HSE12s run on CuCo3Al2 (P4/mmm) (remark: doubtful: the cell isn't fully relaxed) finished: density of states within about 0.4 eV of the Fermi level = 0.279 states/eV per atom, spin polarisation near the Fermi level = -23.98 %, largest spin moment on one atom = 1.916 μB
r2SCAN run on (100)-oriented orthorhombic AlIn4P4Sb surface (Imm2), 8.4 Å thick film finished: ionization potential = 4.81 eV
PBEsol run on layered LiMoO2 (R-3m), (10-10) surface, 4.8 Å film finished: work function = 3.53 eV
r2SCAN run on WMo8Pt3 (P2/m) finished: density of states within about 0.4 eV of the Fermi level = 0.798 states/eV per atom
MS-PBEl run on (001)-oriented ScLiSi2O6 clinopyroxene surface (C2/c), 10.1 Å thick film finished: ionization potential = 5.78 eV
v2-sregTM run on HfZr3Nb (P-1), (010) surface, 21.0 Å film finished: density of states within about 0.2 eV of the Fermi level = 1.300 states/eV per atom
r2SCAN run on monoclinic Pb3TeO4I2 (C2), neutral Pb vacancy (V_Pb) (site 3 of 3), supercell size: 30 atoms finished: mean outward shift of the defect site's first shell of neighbours = 0.199 Å, largest shift of a host atom = 0.336 Å
PET-OMat-S (machine-learned potential) run on tetragonal V-W-Al compound V3W2Al (P4/mmm) finished: bulk modulus = 191 GPa
PBEsol run on CaAuIn2 (Cmcm), (110) surface, 8.4 Å film finished: density of states within about 0.2 eV of the Fermi level = 0.453 states/eV per atom
r2SCAN run on Y2Co3Ge (R-3m) finished: density of states within about 0.4 eV of the Fermi level = 1.042 states/eV per atom
PBEsol run on monoclinic SnSi10C (Pm), neutral Si vacancy (V_Si) (site 7 of 10), supercell size: 48 atoms (remark: doubtful) finished: net spin moment of the cell = 0.248 μB, largest spin moment on one atom = 0.072 μB
PBEsol run on orthorhombic scandium cobalt silicide (Sc3Co2Si3) (Cmcm), Si-site Sb (Sb_Si) (next to 3 Co, 5 Sc and 1 Si), substitution level 1/18 finished: density of states within about 0.4 eV of the Fermi level = 0.670 states/eV per atom
r2SCAN run on (100)-oriented orthorhombic AlSiP3 surface (Pnma), 11.7 Å thick film (remark: doubtful: the cells may differ in a second way, such as a distortion that only some of them made, so their differences needn't come from the stated change) finished: ionization potential = 5.34 eV
HSE06+D3 run on rhombohedral ZnS2C2O6F6 (R-3), two-dimensional (2D) nanosheet, 2-layer slab finished: ionization potential = 9.16 eV
PBEsol run on monoclinic strontium gold nitride (Sr2AuN) (P2_1/m), (010) face, 7.8 Å thick film finished: mean distance to the nearest neighbour = 2.615 Å, distance between the film's outermost nuclei = 5.284 Å, shortest distance between two atoms = 2.506 Å
r2SCAN+SOC run on monoclinic TlGe3SbTe5 (Cm), Te-site I (I_Te) (site 3 of 5), substitution level 1/15 (remark: doubtful: it includes the strain energy of another functional's geometry) finished: substitution energy = 0.28 eV
rev-vdW-DF2 run on monoclinic Mg-Pd-Sn compound Mg6Pd5Sn (C2/m), neutral Pd vacancy (V_Pd) (site 3 of 3), supercell size: 24 atoms finished: density of states within about 0.4 eV of the Fermi level = 0.350 states/eV per atom
optB88-vdW run on tetragonal potassium rubidium lithium telluride (K3RbLi4Te4) (I4mm) (remark: doubtful: it includes the strain energy of another functional's geometry) finished: energy of mixing from RbLiTe and KLiTe in the P4/nmm structure = 3.072 meV/atom
r2SCAN run on orthorhombic cesium manganese telluride (Cs2Mn3Te4) (Ibam), neutral Te vacancy (V_Te), supercell size: 36 atoms (remark: not the ground state) finished: net spin moment of the cell = 60 μB, largest spin moment on one atom = 4.664 μB
r2SCAN+D3(BJ)-ATM run on tetragonal La5PSe4 (I4/mmm), neutral P self-interstitial (P_i), 30-atom supercell, referenced to the pure elements finished: formation energy = 1.20 eV
PBEsol run on LiCaGaN2 (P21/c), (010) surface, 13.8 Å film finished: ionization potential = 3.96 eV
PBEsol run on cadmium silicon phosphide chalcopyrite, Cd-site Mn (Mn_Cd), substitution level 1/10 finished: substitution energy = 0.55 eV
PBEsol run on L12 NiFe3 finished: density of states within about 0.2 eV of the Fermi level = 1.448 states/eV per atom, mean Fermi velocity = 2.454 10⁵ m/s, spin polarisation near the Fermi level = 12.72 %, largest spin moment on one atom = 1.923 μB
BLYP run on cubic barium magnesium oxide (Ba3MgO) (Pm-3m), neutral Mg vacancy (V_Mg), 40-atom supercell, referenced to the pure elements (remark: doubtful: it includes the strain energy of another functional's geometry) finished: formation energy = 1.43 eV